DFT results

Co (P63/mmc), cleavage along the (10-10) plane, cut between atomic planes 1.42 Å apart / DFT-PBEsol / density of broken bonds: 61.5 per nm² / longitudinal elastic stiffness along the plane's normal: 417 GPa
Fe grain-boundary diffusion in fcc Cu along the Σ5 (210)[001] symmetric tilt boundary / DFT (r2SCAN) (remark: this method missed its lab check) / energy of the substitutional Fe above the most stable state of Fe there: 0.00 eV / energy of the pair of substitutional Fe and a vacancy on Cu sites above the most stable state of Fe there: 0.35 eV / energy of the Fe interstitial or interstitialcy above the most stable state of Fe there: 0.18 eV
an O vacancy in amorphous In-Ga-Zn oxide (In:Ga:Zn = 1:4:1), mean over 3 sites with 1 In + 1 Ga + 1 Zn around the O site, Fermi level at the conduction band minimum, against ½O2 / hybrid DFT (HSE06) (remark: a learned potential made the glass; not checked against measurements; some of its traps are shallow in r2SCAN, and may ionise in a larger cell) / formation energy (charge 0): 3.28 eV
CuAu-I ordered InGaAs2 (P-4m2), vacancy of As next to interstitial H, In and Ga in alternate (001) planes (the real alloy is mostly random), charge +2, atom: Ga with 3 As at 2.40 to 2.41 Å, 3.1 Å from the defect / PBEsol ΔSCF on r2SCAN geometries (remark: such values missed their lab check, which had only other elements; one k-point can split like atoms by about 0.3 eV) / core-level Ga 2p binding-energy shift (relative to the perfect crystal): 0.78 eV
gas-phase ion-pair formation e⁻ + Mo(NtBu)2Cl2 → Mo(NtBu)2Cl⁺ + Cl⁻ + e⁻ / B2GP-PLYP-D3(BJ)//ωB97X-D3(BJ) (remark: not checked against measurements) / thermochemical threshold energy at 0 K: 7.89 eV
gaseous WClBr, name: bromochlorotungsten / ωB97X-D3(BJ) (remark: a ground state's spin is unsure) / harmonic wavenumber (mode 1 of 3 in ascending order): 53 cm-1 / harmonic wavenumber (mode 2 of 3 in ascending order): 273 cm-1 / harmonic wavenumber (mode 3 of 3 in ascending order): 399 cm-1
Ru(dmbd) adsorbed on Ru(10-15), dmbd: 2,3-dimethylbutadiene / rev-vdW-DF2 / shortest bond from adsorbate Ru to surface Ru: 2.48 Å / shortest bond from adsorbate C to surface Ru: 2.16 Å / Ru-C bond length within the adsorbate: 2.11 Å / longest C-C bond length within the adsorbate: 1.51 Å
the third transition state in the aqueous cleavage of the Hf-O bond of Hf(OH)3-OAl(OH)2(H2O) (a cluster model of doped or mixed HfO2) by H3PO4, 3 further explicit waters, etchant at 1 mol/L, a path on which the metal first binds the new group; at this point: Hf-O breaks / B3LYP-D4/C-PCM / Hf-O distance (bond to the leaving group): 3.232 Å / magnitude of the imaginary frequency: 135 cm-1
Cl on an outer site of N in free-standing monolayer MoSi2N4 / rev-vdW-DF2 / most stable charge with Fermi level in mid gap: 0.00 e
single krypton atom on a suspended graphene membrane with one six-membered ring removed and the 6 pore-rim atoms replaced by nitrogen / transition-state theory on r2SCAN+rVV10 (remark: not checked against measurements; rough, by a factor of ten or more; no tunnelling) / log10 of the rate of crossing the barrier through the sheet in s⁻¹ (per opening, from the gas at 1 bar, 25 °C): -13.9 / log10 of the prefactor for crossing the barrier through the sheet in s⁻¹ (per opening, from the gas at 1 bar, 25 °C): 5.5 / log10 of the rate of crossing the barrier through the sheet in s⁻¹ (per opening, from the gas at 1 bar, 400 °C): -2.9 / log10 of the prefactor for crossing the barrier through the sheet in s⁻¹ (per opening, from the gas at 1 bar, 400 °C): 5.7
elementary step Ti(CH3)* + H* → Ti* + CH4* on Al3Ti(110) with Al termination / harmonic transition-state theory on r2SCAN+rVV10//rev-vdW-DF2 (remark: the same calculation in rev-vdW-DF2 missed its lab check on barriers; the saddle is only one stage's, and another may be higher; DFT didn't follow the whole path) / log10 of the forward rate constant in s⁻¹ (200 °C, per site at unit coverages): 7.1 / log10 of the forward rate constant in s⁻¹ (300 °C, per site at unit coverages): 8.3 / log10 of the forward rate constant in s⁻¹ (400 °C, per site at unit coverages): 9.1 / log10 of the backward rate constant in s⁻¹ (300 °C, per site at unit coverages): 7.8
isolated neutral F–Zn atom pair, lowest electronic state found, classical scattering by the repulsive part of the potential, Zn striking F at rest, by laboratory energy / scalar-relativistic r2SCAN (remark: not checked against measurements) / nuclear stopping cross section (at 444 eV): 377 eV Å² / nuclear stopping cross section (at 1332 eV): 649 eV Å² / nuclear stopping cross section (at 4441 eV): 1030 eV Å² / nuclear stopping cross section (at 13324 eV): 1420 eV Å²
substitutional Ir on the Ta site in amorphous Ta36Si14N50, mean over sites / RPBE on r2SCAN geometries (remark: not checked against measurements; a learned potential made the glass; some hops end in hardly any well; only 1 site gave a value; sites were chosen for an easy hop of the host's atom) / barrier to hop into a neighbouring Ta vacancy: 1.54 eV
one ruthenium atom incorporated on the silicon sublattice in the outermost plane of the silicon-terminated (011) face of IrSi, axes b < a < c / rev-vdW-DF2 (remark: this method missed its lab check on pure metals) / substitution energy (Ru taken from solid Ru, Si returned to solid Si): 2.95 eV
MoI4(g) + 9 SiH2Cl2(g) → MoSi2(s) + SiI4(g) + 6 SiHCl3(g) + 6 H2(g) / rev-vdW-DF2 (remark: this method missed its lab check, putting depositions too far uphill) / electronic reaction energy: -3.73 eV / reaction free energy with each gas at 1 bar (200 °C): -4.78 eV / reaction free energy with each gas at 1 bar (300 °C): -4.96 eV / reaction free energy with each gas at 1 bar (400 °C): -5.14 eV
alpha-quartz SiO2, Na at an interstitial site (Na_i), net spin 1 μB at charge 0 and 0 μB at charge -1, in a metastable form at charge -1 / DFT (r2SCAN) (remark: one charge is never the lowest (negative U); from an extrapolated curve; such values missed their lab check) / relaxation energy (charge -1, from the geometry of charge 0): 1.67 eV
gas-phase protolysis Ru(EtCp)2 + HCOOH → Ru(EtCp)(HCOO) + EtCpH, EtCpH: 1-ethylcyclopentadiene / ωB97M-V//ωB97X-D3(BJ) / Eckart tunneling factor at the highest transition state (100 °C): 1 / Eckart tunneling factor at the highest transition state (200 °C): 1 / Eckart tunneling factor at the highest transition state (300 °C): 1 / Eckart tunneling factor at the highest transition state (400 °C): 1
H-doped Ir Σ5 (310)[001] symmetric tilt grain boundary (fcc), one solute atom per 0.94 nm² / DFT (r2SCAN) (remark: this method missed its lab check) / segregation energy from an interstitial site in bulk Ir (negative if bound) (most stable site): -0.82 eV
dissociative electron capture by gaseous SiHClBr to give SiClBr + H⁻ / ωB97M-V//ωB97X-D3(BJ) (remark: not checked against measurements) / thermochemical threshold energy at 0 K: 1.10 eV
In-Ga-Zn oxide (amorphous, 2:1:2 metal atomic ratio), In atom (bonded to 5 O; 2.86 Å from the defect) at interstitial H (charge -1; as a hydroxyl; nearest metals In at 2.6 Å, Zn at 2.7 Å, In at 2.7 Å, In at 2.7 Å and In at 2.8 Å) / DFT (r2SCAN) (remark: not checked against measurements; a learned potential made the glass; it may ionize in a larger cell; metals trap two of the electrons, and in HSE06 such forms are almost never as stable as charge +1; includes a lasting rearrangement of the glass; without the cell's charged background, about 0.2 eV higher per unit of positive charge; with the core hole its sign may differ) / initial-state In 1s binding-energy shift (relative to its element's mean in the defect-free film): 0.56 eV / initial-state In 1s binding-energy shift (relative to the same atom without the defect): 0.04 eV
the gas-phase ion-pair formation e⁻ + Hf(OiPr)2 → Hf(OiPr)⁺ + OiPr⁻ + e⁻ / PBE0-D3(BJ)//ωB97X-D3(BJ) (remark: not checked against measurements) / thermochemical threshold energy at 0 K: 9.40 eV
zinc-blende GaAs, Er-on-Ga substitution (Er_Ga), neutral, 1e20 defects/cm³ / HSE06 (partly with r2SCAN force constants) + T-matrix and Boltzmann transport (remark: the same calculation in r2SCAN missed its lab check; from a small supercell, whose images affect the defect strongly) / lattice thermal conductivity at 200 K: 28.8 W/(m K) / lattice thermal conductivity at 400 K: 17.1 W/(m K) / lattice thermal conductivity at 600 K: 12.2 W/(m K)
reaction Hf(N(CH3)2)2N* → Hf(N(CH3)2)N* + N(CH3)2* on Hf/N-terminated HfN(100) / harmonic transition-state theory on r2SCAN+rVV10//rev-vdW-DF2 (remark: the same calculation in rev-vdW-DF2 missed its lab check on barriers; the program warned about an electronic state; the saddle has no imaginary mode on a rigid slab) / log10 of the backward rate constant in s⁻¹ (300 °C, per site at unit coverages): 7.2
gaseous TaOF, name: fluorooxotantalum / ωB97X-D3(BJ) / Ta-O distance: 1.694 Å / Ta-F distance: 1.859 Å / F-Ta-O angle: 111 degrees
one Ru atom on suspended single-layer 1H-WSe2 containing one W vacancy / r2SCAN+rVV10 (remark: this method missed its lab check) / binding energy (at its deepest site, against the free atom, positive if bound): 10.20 eV / energy relative to bulk Ru (at its deepest site): -3.53 eV / energy relative to an adatom on the pristine sheet (at its deepest site): -8.02 eV
non-crystalline InGaZnO4, Ga atom (bonded to 5 O; to 6 O without the defect; 2.54 Å from the defect) at an O vacancy (charge +2; the missing O was bonded to 1 In, 2 Ga and 1 Zn; nearest metals Ga at 2.3 Å, In at 2.4 Å, Ga at 2.5 Å, Ga at 2.8 Å and Zn at 2.9 Å) / LAK on r2SCAN geometries (remark: such values missed their lab check; a learned potential made the glass) / quadrupole coupling C_Q of ⁷¹Ga: 12.9 MHz
the aqueous cleavage of the Si-Cl bond of SiCl2(OH)-Cl by water, 3 further explicit waters, in pure water, associative path / B3LYP-D4/C-PCM (remark: this method missed its lab check) / Gibbs energy rise at 25 °C (between the two points that set ωB97M-V's barrier): 39.1 kJ/mol
oxygen vacancy (V_O) in the vicinity of the β-Ga2O3(-201)/amorphous Al2O3 interface, 1.9 Å into the amorphous Al2O3 from interface 2, at a site bonded to 3 Al / hybrid DFT (HSE06) (remark: one site in one model) / net spin moment (charge state +1): 1 μB / shortest distance across the vacancy, Al-Al (charge state +1): 3.07 Å / largest Hirshfeld spin of one atom, on Al (charge state +1): 0.36 μB
ZnO bulk (P63mc), etch reaction ZnO(s) + 2 CH3COOH(g) → Zn(CH3COO)2(g) + H2O(g) / ωB97M-V//r2SCAN+rVV10 (remark: only r2SCAN+rVV10 has a lab check's verdict) / overall reaction energy per atom removed: 0.83 eV
monoclinic HfO2 (P21/c), S-C pair (S_O–C_O), charge +2, at a 3-fold site of O, C1 symmetry, atom: the defect's C, with 1 O, 1 S and 2 Hf as neighbours / HSE06 at r2SCAN's lattice (remark: the structure may be metastable in r2SCAN) / single-atom (Einstein) wavenumber (stiffest axis, with all other atoms held): 775 cm-1
CsCl-type OsSi / r2SCAN + Boltzmann transport (remark: this method missed its lab check) / phonon-limited resistivity at 295 K: 4.51 μΩ cm / phonon-limited resistivity at 373 K: 5.79 μΩ cm / phonon-limited resistivity at 673 K: 10.4 μΩ cm
the gas-phase reaction LaFCl2 → LaCl2 + F / a collision-limit estimate on ωB97M-V//PBE0-D3(BJ) (remark: not checked against measurements) / log10 of an upper bound on the high-pressure rate constant in s⁻¹ (200 °C): -57.9 / log10 of an upper bound on the high-pressure rate constant in s⁻¹ (300 °C): -44.9 / log10 of an upper bound on the high-pressure rate constant in s⁻¹ (400 °C): -35.8